formula	space group	theory	result
F4PdSr	I4/mcm, #140	r2SCAN meta-GGA	off-diagonal fraction κ_OD/κ_L at 300 K (BTE, r2SCAN) 5 %; max-to-min anisotropy ratio of the phonon thermal conductivity at 300 K from r²SCAN BTE calculations 1.30; lattice thermal conductivity along the least conductive direction at 300 K (BTE, r2SCAN) 4.87 W/m·K; average frequency-normalised phonon broadening at 300 K at the r2SCAN level 2.9 %; max. principal κ_L (300 K, BTE, r2SCAN) 6.35 W/m·K; phonon mean free path at 50% cumulative lattice thermal conductivity at 300 K (BTE, r2SCAN) 37.8 nm
Cu4Si4YZr	P4/mmm, #123	r2SCAN meta-GGA	cell volume per atom 14.9 A^3/atom
La2YTh	P4/mmm	DFT (PBEsol)	logarithmic average phonon frequency ω_log 7.5 meV; λ_L (clean limit) 65 nm; clean-limit coherence length 30 nm; spread of SC gap Δ(k) over the FS 16 %; electron–phonon coupling constant times mean square phonon energy 93 meV²
NaLi2NbSe4	P-1	DD-r2SCANH with spin-orbit coupling	difference between the lowest direct and fundamental band gaps (E_dir − E_g) in DD-r2SCANH 0.08 eV